Q: What does r²SCAN give for Ta$_6$FeAlGa (space group P$\bar{6}$) (uniaxially strained by +1% along [0001])?
A: The average DOS within approximately ±0.2 eV of the Fermi level is 0.535 states/eV per atom, the E$_{strain}$ is 0.680 meV atom⁻¹ and the tension-positive uniaxial stress is 1.444 GPa.

Q: What does rMS-RPBEl give for Ag$_4$CoAl$_5$ (space group P4/mmm)?
A: The net magnetic moment μ is 0.1 Bohr magnetons per atom.

Task: estimate the PBEsol result for FeIn (space group P6/mmm) (parallel spin alignment).
Answer: a-axis lattice constant 5.203 angstrom, c lattice constant 4.465 angstrom, calculated density 8.122 g/cm³ and average distance from each atom to its closest neighbor 2.631 angstrom

Task: estimate the rVV10 result for Na$_2$H$_{16}$SO$_{12}$ (space group P$\bar{1}$) (+2.25% equibiaxial strain in (001)).
Answer: calculated lowest direct bandgap 4.766 eV

Q: What does mBEEF give for W2VS3Se3 (space group Cm) (+1.5% biaxial strain in the (100) plane)?
A: The average DOS within approximately ±0.2 eV of the Fermi level is 0.366 states/eV per atom.

Q: What does HSE06 give for Na$_2$ScAsSe$_2$S$_2$ (space group P2/m) (remark: doubtful)?
A: The average electron effective mass is 0.27 mₑ.

Q: What does PBEsol give for Ti$_7$Ni$_6$ (space group R$\bar{3}$m)?
A: The formation energy per atom is -0.4 eV per atom.

Task: estimate the LDA result for CaY$_2$O$_4$ (space group Fd$\bar{3}$m).
Answer: V/N 15 A^3/atom